DFT results

r²SCAN gives Sc3Si (Pnma) an elastic stiffness constant C44 of 49.6 GPa, an elastic stiffness constant C55 of 44.4 GPa and an elastic stiffness constant C66 of 64.2 GPa. r2SCAN+rVV10 predicts that SrAl4Se7 (Pmn21) has a ΔHf of -1.2 eV per atom.